{"compound": "Mo3W5", "space_group": "Im-3m", "system": "on the lattice of Nb3W5", "method": "HSE06 hybrid DFT", "calculated Eg [eV]": 0.00}
{"compound": "Cs2InBiI6", "space_group": "R3", "method": "HSE06 hybrid DFT", "electron band mass [m_0]": 0.14}
{"compound": "Cs2MgGe", "space_group": "Cmcm, No. 63", "method": "r2SCAN meta-GGA", "E_f [eV atom⁻¹]": -0.15}
{"compound": "ScNbCo4", "space_group": "F-43m, No. 216", "method": "MACE-MPA-0 (machine-learned potential)", "wavenumber of the lowest-lying optical phonon at the Brillouin zone centre (negative if imaginary) [cm^-1]": 97.03}
{"compound": "ScSb3Se4Te2", "system": "atomically thin sheet, +3% in-plane uniaxial strain perpendicular to the shortest lattice vector, other dimensions fixed", "method": "HSE06 hybrid DFT", "remark": "doubtful", "VBM depth below vacuum [eV]": 6.04}
{"compound": "Ga3Al3N5P", "space_group": "Pmm2, No. 25", "method": "DFT-LDA", "remark": "doubtful: it includes the strain energy of another functional's geometry", "E_f [eV atom⁻¹]": -1.13}
{"compound": "HgSnBi2", "space_group": "Fm-3m, No. 225", "method": "HSE06 hybrid DFT", "remark": "doubtful", "density of states within about 0.2 eV of the Fermi energy [states/eV per atom]": 0.502, "⟨vF⟩ [10⁵ m/s]": 10.85}
{"compound": "MgCl2", "system": "sheet, +1% biaxial strain in its plane", "method": "HSE06 hybrid DFT", "calculated direct gap Eg,dir [eV]": 7.440, "E_strain [meV atom⁻¹]": 1.151, "mean in-plane 2D stress (positive = tensile) [N/m]": 0.478}
{"compound": "Cu2CaGeSe4", "space_group": "I-42m, No. 121", "method": "SOGGA", "E_f [eV atom⁻¹]": -0.57}
{"compound": "ThRhP", "space_group": "F-43m, No. 216", "method": "HSE06 hybrid DFT", "electron band mass [m_0]": 0.28}
{"compound": "Hf2Ti2IrCu", "space_group": "P4/mmm", "method": "HSE06 hybrid DFT", "remark": "without LO-TO splitting", "highest optical phonon frequency at Γ [cm^-1]": 338}
{"compound": "ordered AlSe0.5S0.5", "space_group": "Cm, No. 8", "method": "DD-r²SCANH", "calculated Eg [eV]": 2.70}
{"compound": "MnTiVSe4", "space_group": "Cm, No. 8", "system": "AFM ↑↑↓↓", "method": "WC", "density of states within about 0.4 eV of the Fermi energy [states/eV per atom]": 0.690, "maximum site-projected spin moment [μ_B]": 3.430, "energy relative to the solution from a ferromagnetic initial guess [meV per Mn atom]": -10.25}
{"compound": "Zn2VSe4", "space_group": "I-4", "system": "+2.4% biaxial strain in the (001) plane", "method": "HSE06 hybrid DFT", "total magnetic moment per atom [Bohr magnetons per atom]": 0.14}
{"compound": "Si5C", "space_group": "P2/m, No. 10", "system": "-2.25% (001) biaxial strain, out-of-plane dimension fixed", "method": "revTPSS", "density of states within about 0.4 eV of the Fermi energy [states/eV per atom]": 0.127}
{"compound": "CsKLaBiS4", "space_group": "P2/m", "method": "HSE06 hybrid DFT", "S-site bond length averaged over the 3 nearest neighbours [Å]": 2.883}